Simulation summary

[harmonic transition-state theory on rev-vdW-DF2] the reaction SiH4* → SiH3* + H* on Si-terminated CoSi2(111) precovered with 3.4 acac per nm², 1.49 nm² cell, acac: acetylacetonate (remark: this method missed its lab check on clean surfaces' barriers; the layer has a lower arrangement that the search missed; the surface itself rearranges; counts from the reactant's rearranged layer; the top may be too high, as its layer is in a higher form than the reactant's): log10 of the reactive uptake coefficient at 300 °C, excluding site blocking by the layer = -14.3
[PBEsol on HSE06 geometries] zincite (ZnO), Ru_Zn, charge 0, spin 2, about Cs symmetry, nucleus: Ru with 4 O at 2.08 to 2.21 Å, part of the defect and with the most spin (remark: not checked against measurements): quadrupolar coupling constant of ruthenium-101 = -148 MHz